indium ad-atom on a single freestanding sheet of 2H-phase MoS₂ / rev-vdW-DF2 (remark: depends on the cell's size; a carrier spreads over the cell; not checked against measurements) / formation energy when neutral (from solid In): 1.05 eV
free-standing monolayer 2H-WS₂ with V replacing W beside a missing S atom / rev-vdW-DF2 (remark: a lower bound, as the guest's own compounds aren't counted; not checked against measurements) / formation energy when neutral (W-rich, with V from bcc V): 1.72 eV / formation energy when neutral (S-rich, with V from bcc V): 0.47 eV